Calculated properties

[PET-OMAD-S (machine-learned potential)] In2AlP2Bi (space group No. 156): elastic stiffness c44 = 12.14 GPa
[DFT (PBE)] Zr3HfO8 (space group No. 38), +0.75% biaxial strain in the (001) plane: cell parameter a = 3.642 Å, lattice constant b = 7.280 Å, length of lattice vector c = 10.50 Å, mass per unit volume = 6.918 g/cm3, average nearest-neighbor distance = 2.081 Å, shortest bond length from Hf to its first coordination sphere = 2.072 Å
[DFT (PBEsol)] Co6HfGe6 (space group No. 191), +2.4% biaxial strain in the (0001) plane, other dimensions held: density of states within about 0.4 eV of the Fermi energy = 0.752 states/eV per atom, mean in-plane stress (negative in compression) = 8.939 GPa
[DFT (PBE)] TaAlPb2O6 (space group No. 123), +1% biaxial strain in the (001) plane: lowest zone-center optical phonon frequency (negative if imaginary) = -51.19 cm⁻¹, average ε_∞ = 6.611, n_avg (long-wavelength limit, mean over directions) = 2.571